Computed values

## SrCuMnSe3 (Cmcm), (110) surface, 11.2 Å film
PBEsol results
magnetization M: 0.67 Bohr magnetons per atom

## tetragonal MnPtCu2 (No. 123), V_Pt^{0}, 32-atom cell
r2SCAN results
density of electronic states g(E) within roughly 0.4 eV on either side of the Fermi level: 0.298 states/eV per atom
spin polarization near the Fermi level: -17.17 %
net magnetic moment of the simulation cell (spin only): 36.99 Bohr magnetons
highest spin magnetic moment among all atomic sites: 4.202 Bohr magnetons

## TaWMo2Se8 (Cm), neutral Se vacancy (site 8 of 8), 24-atom cell
optB88-vdW results
density of electronic states g(E) within roughly 0.4 eV on either side of the Fermi level: 0.207 states/eV per atom

## trigonal CsKNaP (No. 164)
HSE06 results
ΔH_f: -0.28 eV/atom

## monoclinic Ag2AlGaTe4 (No. 7)
r2SCAN results
density of electronic states g(E) within roughly 0.4 eV on either side of the Fermi level: 0.084 states/eV per atom
mixing enthalpy with respect to Pmn21 AgAlTe2 and Pmn21 AgGaTe2: 0.018 meV/atom

## cubic perovskite TlMnCl3
HISS results
calculated width of the largest electronic gap close to E_F: 5.543 eV
calculated gap between the highest occupied and lowest unoccupied levels: 5.543 eV
highest spin magnetic moment among all atomic sites: 4.598 Bohr magnetons
measured: TlMnCl3 (phase not stated): ordered moment 4.7 μB (for Mn, 77 K)

## rhombohedral TiZn6 (No. 166), (0001) slab, 6.9 Å film
LDA results
work function Φ: 3.07 eV

## monoclinic FeCoNi3Pt3 (No. 12)
PBEsol results
bulk modulus: 242 GPa

## trigonal GaAl2BP4 (No. 156), Si_B, 1 in 4
r2SCAN results
cell length a: 3.746 Å
c-axis length: 12.31 Å
avg. dopant–NN distance (4 neighbors): 2.409 Å
relative change in volume per atom: 2.508 %

## hexagonal Ti4C2SSe (No. 187), As_S, 1 in 4
SevenNet-0 (machine-learned potential) results
substitution energy E_sub: 1.50 eV

## MoAl5 (R-3c), Cu substituting for Mo, 1 in 8
r2SCAN results
substitution energy E_sub: 2.49 eV

## Fe3C-type Pt3Si, Ga_Si, 1 in 8
r2SCAN results
cell length a: 5.635 Å
lattice constant b: 7.634 Å
c-axis length: 5.530 Å
avg. dopant–NN distance (6 neighbors): 2.522 Å
relative change in volume per atom: 0.166 %

## stannite Cu2ZnSiTe4 (I-42m), Nb substituting for Zn, 1 in 4
HSE06 results
substitution energy E_sub: 2.12 eV

## FeAl3Si2 (Pbcn), Ga substituting for Al (10-fold site), 1 in 12
LDA results
substitution energy E_sub: 0.21 eV

## orthorhombic Fe3Co2Pt4Ni (No. 25)
PBEsol+DMFT results
maximum PM-phase persistent d-shell moment: 2.501 Bohr magnetons
instantaneous d-shell moment (maximum over sites): 2.760 Bohr magnetons

## tetragonal LaCoSb2 (No. 129), (100) slab, 4.3 Å film
WC results
remark: doubtful: it includes the strain energy of another functional's geometry
specific surface energy: 0.89 J/m2